Simulation summary

compound  case  functional  remark  shortest Au-Au bond length in the cluster [Å]  shortest interatomic distance to O in the surface [Å]  Σq_Bader over the cluster atoms [e]  Σm_Hirshfeld over the cluster atoms (spin only) [Bohr magnetons]  cluster adhesion energy referenced to the unrelaxed gas-phase cluster in its supported shape (positive means bound) [eV]
Au 2-atom cluster on α-cristobalite SiO2(101) with 4.9 F per square nanometre  lowest-energy 3D or upright configuration  r2SCAN+rVV10  -  2.46  2.38  -0.01  0.0  0.71
cluster of 6 Au atoms on the bare (0001) surface of α-Al2O3  lowest in energy among the flat-lying isomers  r2SCAN+rVV10  the flat form isn't level  2.61  2.37  -0.38  0.0  4.26